BaMg₂As₂O₈ (#148)
functional: r2SCAN
position of the strongest Raman peak: 829 1/cm
percent area of the most intense Raman band: 46
Raman scattering efficiency of the most intense mode: 150 ×10⁻⁹ per cm per sr
summed Raman efficiency ΣS_i (all peaks): 320 ×10⁻⁹ per cm per sr
⟨ε∞⟩: 2.99

β-gallium selenide
functional: r²SCAN+rVV10 and r²SCAN
position of the strongest Raman peak: 135 1/cm
percent area of the most intense Raman band: 76
Raman scattering efficiency of the most intense mode: 3800 ×10⁻⁹ per cm per sr
summed Raman efficiency ΣS_i (all peaks): 5000 ×10⁻⁹ per cm per sr
⟨ε∞⟩: 6.79
experiment: electronic permittivity 5.76 (hexagonal, along c)